Computed values

* *MoO<sub>2</sub>Br<sub>2</sub> → *MoOBr<sub>2</sub> + *O over Mo(111): rev-vdW-DF2 (remark: it probably has a faster way to split) d(Mo–O) at the transition state for the bond being cleaved 2.72 Å, ν‡ (magnitude of the imaginary frequency, fixed slab) 145 cm^-1, q<sub>Bader</sub>(ads) at the TS -2.24 e, ΔE<sub>ZPE</sub>‡ for the forward reaction -0.02 eV